Computed values

gaseous NiF(acac), name: (acetylacetonato)fluoronickel | ωB97X-D3(BJ) | Ni–F distance 1.761 Å | distance between the central Ni atom and a coordinating O atom 1.892 Å | θ(F–Ni–O) 129 deg | angle between two Ni–O bonds 96 deg